isolated slab with 8 metal-atom layers built from bulk ferroelectric Pca21 Hf0.5Zr0.5O2 in the (101) orientation, spontaneous polarization along c, Hf and Zr on alternating atomic planes, positive surface decorated with Cl⁻ and negative surface with H⁺, each at 1 per 37 Å² by r2SCAN+rVV10 (remark: not checked against measurements) => surface energy γ (mean of both faces, relative to the crystal and free HCl at 0 K) 1.37 J m-2, E − E_ref (ref.: bulk monoclinic P21/c with isolated HCl at 0 K) 432.1 meV per cation, ΔE_bulk of the parent phase relative to the m-phase (P21/c) 38.7 meV per cation, ΔE_rxn per pair of charges added to the faces (clean-slab reference, HCl consumed, exothermic if negative) -3.844 eV